With rVV10, we obtain for Zr3S5Te (space group P31m) a K_0 of 33 GPa.
Calculations on Hf₂ZrMoSi₂ (space group Fmm2, no. 42) with TM yield a DOS within ~0.2 eV of E_F of 0.656 states/eV per atom.
With HSE06, we obtain for In₂Al (space group I4/mcm, no. 140) a calculated band gap of 0.00 eV.
Calculations on BaPt₃ (space group R3̄m, no. 166) (-4.5% uniaxial strain along [11-20]) with BEEF-vdW yield a calculated band gap of 0.00 eV.
With r2SCAN+D3(BJ), we obtain for Ti₃Sn₂S₅Se₅ (space group P3m1, no. 156) (at 6 GPa) a lowest optical-branch frequency at the BZ center (negative for an imaginary mode) of 24.94 cm-1.
Calculations on Ba₂SrZn (space group Cmm2, no. 35) with WC yield a DOS within ~0.4 eV of E_F of 1.196 states/eV per atom.
Calculations on Ca₂PdAu (space group Fm3̄m, no. 225) with HSE06 yield an average volume per atom of 23.4 A^3/atom.
Calculations on ScCu₂YO₄ (space group P3̄m1, no. 164) with r2SCAN+D3(BJ)-ATM (remark: without LO-TO splitting) yield an ω_max(Γ) of 744 cm-1.
With r2SCAN, we obtain for MgCdZn₂O₄ (space group R3m, no. 160) an average volume per atom of 12.8 A^3/atom.
Calculations on Ba₂Cu₂HfSe₄S (space group Cm, no. 8) with LDA (remark: doubtful: it includes the strain energy of another functional's geometry) yield a heat of formation of -1.35 eV per atom.
Calculations on InAlS₃ (space group R3c, no. 161) with PBEsol yield a Debye temperature from elastic wave velocities of 384.6 K.
Calculations on CdSnO₃ (cadmium metastannate) (space group P2₁/m, no. 11) (-1.5% uniaxial strain along [010]) with r2SCAN+D3(BJ) yield a low-frequency dielectric constant of 9.2.
With PBEsol, we obtain for AgInI4 (space group I-4) a heat of formation of -0.60 eV per atom.
With HSE06, we obtain for ScZr₃C (space group Pm3̄m, no. 221) a heat of formation of -0.34 eV per atom.
With PET-OMat-S (machine-learned potential), we obtain for KNaLiP (space group R3m, no. 160) an average volume per atom of 26.8 A^3/atom.
With r2SCAN, we obtain for ZrTiHf₂O₈ (space group Immm, no. 71) a lowest optical-branch frequency at the BZ center (negative for an imaginary mode) of 62.02 cm-1.